First-principles data

SevenNet-l3i5 (machine-learned potential) run on orthorhombic Mo6Ti (Fmmm) finished: volume = 16.0 Å³ per atom
RPBE run on tetragonal GaLiP2Sr (I-4m2) finished: formation energy = -0.75 eV per atom
PBE run on LaRu3Pb2 (P6/mmm), at 3 GPa finished: magnetic moment = 0.12 μB per atom
vdW-DF2 run on Li3AgAuF5 (Imm2) finished: formation energy = -2.38 eV per atom
PBE run on trigonal CuGaSe2 (P3m1) finished: density of states within about 0.2 eV of the Fermi level = 0.193 states/eV per atom, mean Fermi velocity = 2.438 10⁵ m/s
GW (G0W0@PBE) run on tetragonal O2Sn (P42/nmc) finished: calculated smallest direct gap = 1.924 eV; vs measured: O2Sn (rutile, P42/mnm): band gap 3.54 eV (298 K, direct)
PBEsol run on cubic ordered Sn0.75Si0.25C (P-43m) (remark: doubtful) finished: electron effective mass = 1.22 electron masses
PET-OMAD-S (machine-learned potential) run on rhombohedral Sb2TaZn (R3m) finished: shear modulus (Hill average) = 1.66 GPa, Young's modulus (Hill average) = 4.91 GPa, elastic constant C11 = 48.31 GPa, elastic constant C12 = 43.29 GPa, elastic constant C13 = 56.74 GPa, elastic constant C33 = 78.42 GPa